Calculated properties

Formula; Symmetry; Method; Remark; Excess enthalpy over a mechanical mixture of R3m CdAl4P4S and R3m CdAl4As4S [meV atom⁻¹]
monoclinic CdAl4AsP3S; Pm; r2SCAN0; doubtful: it includes the strain energy of another functional's geometry; 1.956